CdSn₃Se₄ [R3̄m, no. 166], ordered, space group R3m, 12% unlike pairs by DFT (r2SCAN) => formation energy from the elements -0.47 eV/atom
In₅AlN₃P₃ [P3m1, no. 156] by PET-OMAD-S (machine-learned potential) => formation energy from the elements -0.09 eV/atom
Pt2Pd2Fe5 [C2/m] by MACE-MPA-0 (machine-learned potential) => formation energy from the elements -0.10 eV/atom
CsHg [P-1] by DFT (PBEsol) => formation energy from the elements -0.22 eV/atom